{"compound": "trigonal LaY2Ga6", "space_group": "P-31m", "system": "Ge dopant on a Ga site, 1 in 18", "method": "r²SCAN+SOC", "remark": "doubtful: it includes the strain energy of another functional's geometry", "ΔE_sub [eV]": -0.1}
{"compound": "hexagonal Sr2Mg6Sn3", "space_group": "P-62m", "system": "(10-10) facet, 22.4 Å film", "method": "HSE06", "remark": "doubtful: it includes the strain energy of another functional's geometry", "surface energy σ [J/m^2]": 0.6}
{"compound": "tetragonal Ag3Cu2", "space_group": "I4/mmm", "system": "Ni dopant on a Cu site, 1 in 10", "method": "PBEsol", "ΔE_sub [eV]": 0.2}
{"compound": "orthorhombic NbMo5PtAg", "space_group": "Pmm2", "system": "neutral Mo on the Ag site, 32-atom cell", "method": "r2SCAN", "mean outward relaxation of the nearest neighbours around the defect [angstrom]": -0.021, "maximum atomic displacement in the host lattice [angstrom]": 0.057}